First-principles data

vdW-DF predicts that In2AlGa2P3S3 (#25) has a mean atomic volume of 25.1 Å³/atom.
GGA-PBEsol gives KNa2Sb (potassium sodium antimonide) (#225) a mean atomic volume of 28.4 Å³/atom.